Compound, Space group, System, Method, Remark, Result
alpha-diplatinum silicide, -, -, DFT (LDA), without LO-TO splitting, highest zone-center phonon 348 cm⁻¹
TaGaF6, Fm-3m, -, WC, -, hole mass (harmonic mean over directions) 0.891 m_e
Ba₂MgCd₃Ge₄, C222, "biaxial ε∥ = +1%, (001) plane", DFT-PBEsol, -, "energy relative to the unstrained cell 1.438 meV/atom; mean in-plane stress, positive in tension 0.840 GPa"
wolframite-type scandium orthotantalate, -, "biaxial ε∥ = +1.5%, (010) plane", DFT-PBEsol, -, "energy relative to the unstrained cell 5.152 meV/atom; mean in-plane stress, positive in tension 4.740 GPa"
TiSTe, P63mc, -, DFT-HSE06, -, density of states within about 0.2 eV of the Fermi level 0.313 states/eV per atom
RbAlGeBr6, P312, -, DFT-PBEsol, -, elastic constant C33 13.85 GPa; elastic constant C44 5.61 GPa; Poisson's ratio (Hill average) 0.340; longitudinal speed of sound in a polycrystal 2.431 km/s; transverse speed of sound in a polycrystal 1.196 km/s; elastic Debye temperature 122.9 K
Mg₂TaIn, P4/mmm, same cell size and shape as Mg₂HfIn, DFT-HSE06, -, density of states within about 0.2 eV of the Fermi level 0.295 states/eV per atom; mean Fermi velocity 5.722 10⁵ m/s
NaLi₂MoF₆, R3̄, "uniaxial ε_[0001] = +3%, ε⊥ = 0", mBJ, -, magnetic moment 0.3 μB per atom
Na₂YLiI₅Br, P1, -, PET-OMat-S (machine-learned potential), -, lowest optical phonon at the zone centre (negative if imaginary) 37.35 cm⁻¹
La₃Y₂LuSe₃S₃, Cm, -, DFT-PBEsol, -, bulk modulus 88 GPa
Cu2ZnBr4, I-42m, -, DFT-PBEsol, -, formation energy -0.6 eV per atom
CaAgI₂Br, C2, -, DFT-r2SCAN, -, volume 34 Å³ per atom